{"compound": "TiMoMn₄", "space_group": "No. 216", "system": "Fe_Mn defect, site fraction 1/16", "method": "DFT-PBEsol", "density of states N(E) averaged over approximately E_F ± 0.4 eV [states/eV per atom]": 1.427}